Task: estimate the r2SCAN result for a Ga atom (bonded to 4 O; 3.78 Å from the defect) at an O vacancy (charge 0; the missing O was bonded to 1 Ga and 2 Zn; nearest metals Ga at 1.4 Å, Zn at 1.8 Å, Ga at 2.9 Å, Zn at 3.1 Å and Ga at 3.8 Å) in low-density amorphous InGaZnO₄ (5.53 g/cm³) (remark: not checked against measurements; a learned potential made the glass; with the core hole its sign may differ).
Answer: initial-state Ga 1s core-level binding energy shift relative to the Ga average in the defect-free film 0.16 eV and initial-state contribution to the Ga 1s binding energy shift, referenced to the same atom with no defect present -0.06 eV

Task: estimate the r2SCAN result for a Ga atom (bonded to 4 O; 3.55 Å from the defect) at an O vacancy holding one H (charge -1; as H on metal; the missing O was bonded to 1 In and 3 Ga; nearest metals In at 2.0 Å, Ga at 2.1 Å, Ga at 2.2 Å, Ga at 2.4 Å and Ga at 3.2 Å) in a-In-Ga-O (cation ratio In:Ga = 1:2) (remark: not checked against measurements; a learned potential made the glass; metals trap two of the electrons, and in HSE06 such forms are almost never as stable as charge +1; without the cell's charged background, about 0.2 eV higher per unit of positive charge; with the core hole its sign may differ).
Answer: initial-state Ga 1s core-level binding energy shift relative to the Ga average in the defect-free film 0.13 eV and initial-state contribution to the Ga 1s binding energy shift, referenced to the same atom with no defect present 0.03 eV

Task: estimate the r2SCAN result for a Ga atom (bonded to 4 O; 3.72 Å from the defect) at an O vacancy holding one H (charge -1; as H on metal; the missing O was bonded to 2 In and 1 Ga; nearest metals Ga at 1.8 Å, In at 1.8 Å, In at 2.0 Å, Ga at 3.2 Å and Ga at 3.2 Å) in amorphous In-Ga-Zn-O (In:Ga:Zn = 1:3:2) (remark: not checked against measurements; a learned potential made the glass; it may ionize in a larger cell; metals trap two of the electrons, and in HSE06 such forms are almost never as stable as charge +1; without the cell's charged background, about 0.2 eV higher per unit of positive charge; with the core hole its sign may differ).
Answer: initial-state Ga 1s core-level binding energy shift relative to the Ga average in the defect-free film -0.04 eV and initial-state contribution to the Ga 1s binding energy shift, referenced to the same atom with no defect present 0.05 eV

Task: estimate the r2SCAN result for a Ga atom (bonded to 5 O; 2.47 Å from the defect) at interstitial H (charge +1; as a hydroxyl; nearest metals Ga at 2.4 Å, In at 2.5 Å, Ga at 2.5 Å, Zn at 2.6 Å and Ga at 2.9 Å) in amorphous In-Ga-Zn-O (In:Ga:Zn = 2:2:1) (remark: not checked against measurements; a learned potential made the glass; without the cell's charged background, about 0.2 eV higher per unit of positive charge; with the core hole its sign may differ).
Answer: initial-state Ga 1s core-level binding energy shift relative to the Ga average in the defect-free film 0.17 eV and initial-state contribution to the Ga 1s binding energy shift, referenced to the same atom with no defect present 0.32 eV

Task: estimate the r2SCAN result for a Ga atom (bonded to 6 O; 4.00 Å from the defect) at an O vacancy (charge 0; the missing O was bonded to 3 Ga; nearest metals Ga at 1.4 Å, Ga at 1.5 Å, Ga at 2.3 Å, Ga at 3.2 Å and Ga at 3.6 Å) in non-crystalline Ga₂O₃ (remark: not checked against measurements; a learned potential made the glass; with the core hole its sign may differ).
Answer: initial-state Ga 1s core-level binding energy shift relative to the Ga average in the defect-free film -0.71 eV and initial-state contribution to the Ga 1s binding energy shift, referenced to the same atom with no defect present -0.36 eV

Q: What does r2SCAN give for a Ga atom (bonded to 4 O and 1 H; to 4 O without the defect; 1.83 Å from the defect) at an O vacancy holding two H (charge 0; as two H on metals; the missing O was bonded to 1 In and 3 Zn; nearest metals Zn at 1.9 Å, Zn at 2.1 Å, In at 2.1 Å, Zn at 2.8 Å and Zn at 3.3 Å) in amorphous In-Ga-Zn oxide (In:Ga:Zn = 3:1:1) (remark: not checked against measurements; a learned potential made the glass; with the core hole its sign may differ)?
A: The initial-state Ga 1s core-level binding energy shift relative to the Ga average in the defect-free film is 0.01 eV and the initial-state contribution to the Ga 1s binding energy shift, referenced to the same atom with no defect present is -0.12 eV.

Q: What does r2SCAN give for a Ga atom (bonded to 5 O; 3.46 Å from the defect) at interstitial H (charge -1; as a hydroxyl; nearest metals Ga at 2.3 Å, Zn at 2.8 Å, Ga at 3.0 Å, Ga at 3.1 Å and Ga at 3.1 Å) in a-Ga-Zn-O (cation ratio Ga:Zn = 5:1) (remark: not checked against measurements; a learned potential made the glass; metals trap two of the electrons, and in HSE06 such forms are almost never as stable as charge +1; without the cell's charged background, about 0.2 eV higher per unit of positive charge; with the core hole its sign may differ)?
A: The initial-state Ga 1s core-level binding energy shift relative to the Ga average in the defect-free film is -0.13 eV and the initial-state contribution to the Ga 1s binding energy shift, referenced to the same atom with no defect present is -0.11 eV.

Q: What does r2SCAN give for a Ga atom (neighbours O at 1.84, 1.91, 2.07 and 2.15 Å; H at 1.68 Å; nearest metal Zn at 2.94 Å; 1.68 Å from the defect) at an O vacancy holding one H (charge -1; as H on metal; the missing O was bonded to 1 In, 1 Ga and 1 Zn; nearest metals Ga at 1.9 Å, Zn at 1.9 Å, In at 2.2 Å, In at 3.5 Å and Ga at 3.5 Å) in amorphous In-Ga-Zn-O (In:Ga:Zn = 2:1:2) (remark: not checked against measurements; a learned potential made the glass; it may ionize in a larger cell; metals trap two of the electrons, and in HSE06 such forms are almost never as stable as charge +1; without the cell's charged background, about 0.2 eV higher per unit of positive charge; with the core hole its sign may differ)?
A: The initial-state Ga 1s core-level binding energy shift relative to the Ga average in the defect-free film is 0.47 eV and the initial-state contribution to the Ga 1s binding energy shift, referenced to the same atom with no defect present is 0.52 eV.

Task: estimate the r2SCAN result for a Ga atom (bonded to 4 O; 3.29 Å from the defect) at an O vacancy holding two H (charge 0; as two H on metals; the missing O was bonded to 1 In, 2 Ga and 1 Zn; nearest metals Ga at 1.8 Å, Ga at 2.1 Å, In at 2.1 Å, Zn at 2.6 Å and Zn at 3.6 Å) in amorphous In-Ga-Zn-O (In:Ga:Zn = 1:2:1) (remark: not checked against measurements; a learned potential made the glass; with the core hole its sign may differ).
Answer: initial-state Ga 1s core-level binding energy shift relative to the Ga average in the defect-free film -0.45 eV and initial-state contribution to the Ga 1s binding energy shift, referenced to the same atom with no defect present -0.14 eV

Q: What does r2SCAN give for a Ga atom (bonded to 4 O; 2.36 Å from the defect) at interstitial H (charge -1; as a hydroxyl; nearest metals Ga at 2.4 Å, Ga at 2.5 Å, In at 2.6 Å, Zn at 3.0 Å and In at 3.1 Å) in amorphous In-Ga-Zn oxide (In:Ga:Zn = 5:1:3) (remark: not checked against measurements; a learned potential made the glass; it may ionize in a larger cell; metals trap two of the electrons, and in HSE06 such forms are almost never as stable as charge +1; includes a lasting rearrangement of the glass; without the cell's charged background, about 0.2 eV higher per unit of positive charge; with the core hole its sign may differ)?
A: The initial-state Ga 1s core-level binding energy shift relative to the Ga average in the defect-free film is 0.28 eV and the initial-state contribution to the Ga 1s binding energy shift, referenced to the same atom with no defect present is 0.56 eV.

Q: What does r2SCAN give for a Ga atom (bonded to 6 O; to 5 O without the defect; 2.96 Å from the defect) at interstitial H (charge +1; as a hydroxyl; nearest metals In at 2.6 Å, Ga at 2.8 Å, In at 2.8 Å, Ga at 3.0 Å and Ga at 3.0 Å) in a-In-Ga-O (cation ratio In:Ga = 1:1) (remark: not checked against measurements; a learned potential made the glass; without the cell's charged background, about 0.2 eV higher per unit of positive charge; with the core hole its sign may differ)?
A: The initial-state Ga 1s core-level binding energy shift relative to the Ga average in the defect-free film is 0.60 eV and the initial-state contribution to the Ga 1s binding energy shift, referenced to the same atom with no defect present is 0.15 eV.

Q: What does r2SCAN give for a Ga atom (bonded to 4 O; 3.29 Å from the defect) at interstitial H (charge +1; as a hydroxyl; nearest metals In at 2.6 Å, In at 2.7 Å, In at 2.8 Å, In at 2.9 Å and In at 3.0 Å) in amorphous In-Ga oxide (In:Ga = 3:1) (remark: not checked against measurements; a learned potential made the glass; includes a lasting rearrangement of the glass; without the cell's charged background, about 0.2 eV higher per unit of positive charge; with the core hole its sign may differ)?
A: The initial-state Ga 1s core-level binding energy shift relative to the Ga average in the defect-free film is 0.13 eV and the initial-state contribution to the Ga 1s binding energy shift, referenced to the same atom with no defect present is 0.09 eV.